| crystal | space group | theory | heat of formation [eV per atom] |
|---|---|---|---|
| Ta₂OsPdSn₂ | P4̄m2, No. 115 | r²SCAN+rVV10 | -0.27 |